Simulation summary

Sr3Al2Si4 (C2/m)
functional: DFT (r2SCAN)
shear modulus of elasticity: 41.4 GPa
Young's modulus: 100 GPa
Poisson's ratio σ: 0.21
crystallographic density Dx: 3.29 g/cm^3
bulk modulus of elasticity: 54.8 GPa
universal anisotropic index: 0.21

tantalum carbide Ta4C3 (C2/m)
functional: DFT (r2SCAN)
elastic stiffness constant C44: 176 GPa
elastic stiffness constant C55: 146 GPa
elastic stiffness constant C66: 146 GPa
elastic stiffness constant C15: -19.4 GPa
elastic stiffness constant C25: 28.6 GPa
elastic stiffness constant C35: -15.7 GPa

K2PtTeSe (Imm2)
functional: r²SCAN+rVV10 shifted to the HSE06 gap
long-wavelength refractive index: 2.48
electronic dielectric constant: 6.16
n at 589 nm: 2.78
zero-frequency electronic birefringence Δn(0): 0.773
birefringence Δn at 589 nm: 1.118
direct-transition absorption onset at α = 1 × 10⁴ cm⁻¹: 2.58 eV

LaRh3Si2 (Imma)
functional: DFT (r2SCAN)
ε2^inter(0.5 eV): 36
ε2^inter(0.75 eV): 40
ε2^inter(1 eV): 32
ε2^inter(1.25 eV): 25
ε2^inter(1.5 eV): 26
ε2^inter(2 eV): 22

SrCuO2 (Cmcm)
functional: DFT (r2SCAN)
B/G: 2.09
longitudinal wave velocity: 5.58 km s⁻¹
transverse acoustic velocity: 3.01 km s⁻¹
mean sound speed: 3.36 km s⁻¹
Debye characteristic temperature: 413 K
minimum lattice contribution to the thermal conductivity: 1.1 W/(m·K)

Ta2IrTe6 (C2/m)
functional: r²SCAN+rVV10
electric field gradient Vzz at Ta: 14.4 ×10²¹ V/m²
EFG asymmetry (Ta): 0.76
Ta quadrupolar coupling magnitude: 1107 MHz
highest ν_NQR(Ta): 223 MHz

strontium lutetium oxide Sr3Lu2O6 (I4/mmm)
functional: DFT (r2SCAN)
effective mass of holes in the a–b plane: 1.4 m0

Li2EuSiO4 (I-42m)
functional: DFT (r2SCAN)
formation energy: -2.9 eV per atom